Calculated properties

r2SCAN gives an In atom (bonded to 5 O at 2.05 to 2.20 Å) in glassy InGaZnO4 (defect-free, quenched sample 3) (remark: such values missed their lab check, which had only other elements; a learned potential made the glass) a quadrupole coupling C_Q of ¹¹⁵In of 168 MHz and a field-gradient asymmetry η of 0.73.